Q: What does PBEsol+D3(BJ) give for rhombohedral AlCsC₂O₆ (space group #148)?
A: The volume per atom is 12.7 Å³ per atom.

Task: estimate the PET-OMat-S (machine-learned potential) result for orthorhombic CaNa₂Cl₄ (space group #65).
Answer: volume per atom 27.3 Å³ per atom

Q: What does r²SCAN give for cubic Ni₇Ir (space group #225)?
A: The total magnetic moment per atom is 0.74 μ_B/atom.

Task: estimate the PET-OMat-S (machine-learned potential) result for La2PtAg (space group P4/mmm).
Answer: formation energy from the elements -0.68 eV/atom

Task: estimate the r2SCAN+D3(BJ)-ATM+SOC result for orthorhombic ordered RbAuSe₀.₅Te₀.₅ (space group #38).
Answer: computed band gap 1.95 eV

Q: What does HSE06 give for monoclinic GaIn₂K₃O₆ (space group #12)?
A: The computed band gap is 3.95 eV.

Q: What does PBEsol give for monoclinic AlSc₂N₃ (space group #10) (remark: doubtful: the gap is so narrow that the bands may be inverted)?
A: The hole conductivity effective mass (directional harmonic mean) is 0.270 m0.

Q: What does LDA give for tetragonal ordered Cs₀.₅Na₀.₅MgSb (space group #99)?
A: The volume per atom is 32.1 Å³ per atom.

Q: What does vdW-DF-cx give for rhombohedral CoBa₂Si (space group #160)?
A: The volume per atom is 30.6 Å³ per atom.

Q: What does PBEsol give for tetragonal RhTa (space group #123)?
A: The lattice parameter a is 2.834 Å, the cell length c is 3.826 Å, the crystallographic density Dx is 15.34 g/cc, the nearest-neighbor distance averaged over all atoms is 2.771 Å and the smallest separation between any rhodium atom and another atom is 2.771 Å.

Task: estimate the PBEsol+DMFT result for rhombohedral CrBaF₆ (space group #166).
Answer: largest long-lived d-shell local moment in the paramagnetic state 1.965 μ_B and largest instantaneous d-shell moment m_inst 2.208 μ_B

Task: estimate the r²SCAN result for cubic Mg₂AuHf (space group #216).
Answer: volume per atom 19.1 Å³ per atom